Simulation summary

crystal, space group, functional, phonon resistivity ρph perpendicular to c at T = 300 K [μΩ cm], phonon contribution to the c-axis resistivity at 300 K [μΩ cm], electron-phonon mass enhancement parameter λ, electronic mean free path ℓ at 300 K [nm]
intermetallic Ta3Mo, "P4/nmm, tetragonal", r²SCAN, 14.09, 24.54, 0.824, 4.471